First-principles data

We ran r²SCAN on a gallium substitutional on aluminum (site 1 of 3) in tetragonal Sr₂MgIn₃Al₄ (#115) (on 1 of 16 sublattice sites) and found that its lattice constant a is 4.605 Å, its lattice constant c is 11.83 Å, its mean distance from the doped site to its 4 nearest neighbours is 2.795 Å and its change in volume per atom is 0.101 %.

We ran HSE06 on a neutral Sc vacancy (12-fold site) in Sc6RuP2 (P31m) (27-atom cell) and found that its density of states within about 0.4 eV of the Fermi level is 0.603 states/eV per atom.